At the GGA-PBEsol level, FePd2Cu (I4/mmm) (↑↑↓↓ spin order) shows a maximum spin magnetic moment on a single atom of 3.152 μB, a ΔE vs. the FM-start solution of 87.12 meV per Fe atom and an electronic density of states near the Fermi level (within about 0.4 eV) of 0.703 states/eV per atom.
According to r²SCAN, In2HfSiO7 (Cm) (under uniaxial strain of +0.8% in the [001] direction) has an energy difference ΔE with respect to the unstrained lattice of 0.244 meV/atom and a σ (uniaxial, tension positive) of 0.869 GPa.
At the EAM (force field) level, Fe4PtPdNi2 (Cmmm) shows a bulk elastic modulus of 144 GPa.
At the TPSS level, ordered Cs1.5K0.5AgAs (Pm) (cell parameters taken from Cs3KAg2P2) shows a calculated Eg (direct) of 1.103 eV.